{"formula": "SrLaCuGa", "sg": "F-43m, cubic", "xc": "DFT-PBEsol", "elastic constant C44 [GPa]": 27.93, "Drude plasma energy (mean over directions) [eV]": 4.294, "resistivity times mean free path, ρλ (mean over directions) [10⁻¹⁶ Ω m²]": 14.50, "Poisson's ratio (Hill average)": 0.287, "longitudinal speed of sound in a polycrystal [km/s]": 3.648, "transverse speed of sound in a polycrystal [km/s]": 1.994}